Mo (Im-3m, #229), interstitial H-H pair, 108-site supercell, H–H distance 3.14 Å, no shared host neighbors, each H coordinated by 4 Mo by RPBE on rescaled r2SCAN geometries (remark: not checked against measurements) => binding energy of the complex (positive if association is favoured) 0.023 eV
Ru (P63/mmc), Cu-H pair (Cu on Ru's site and interstitial H), 96-site supercell, 3.56 Å apart, sharing 2 host neighbours, H beside 6 Ru by r²SCAN (remark: not checked against measurements) => binding energy of the complex (positive if association is favoured) -0.005 eV